Calculated properties

tricarbonyl(1,3-cyclohexadiene)ruthenium adsorbed on hydroxylated monoclinic HfO2(-111), with 2.3 terminal OH and 2.3 bridging OH per nm², molecular adsorption, coverage 0.76 nm⁻² | r2SCAN+rVV10 | shortest bond from adsorbate O to surface Hf 2.54 Å | largest Ru-C bond length change upon adsorption -0.021 Å | largest C-O bond length change upon adsorption 0.013 Å